## RbYLuF7 [Amm2], on the lattice of CsYLuF7
DFT-r2SCAN results
static dielectric constant: 9

## ScCuMnGe2 [I-4m2]
DFT (LDA) results
volume: 15 Å³/atom

## Sr2SH2 [I4/mmm]
DFT (LDA) results
volume: 18 Å³/atom

## EuMn$_{2}$As$_{2}$ [P$\bar{3}$m1]
DFT-r2SCAN results
remark: not the ground state
density of states within about 0.2 eV of the Fermi level: 0.844 states/eV per atom
spin polarisation near the Fermi level: 34.16 %
largest spin moment on one atom: 6.907 μB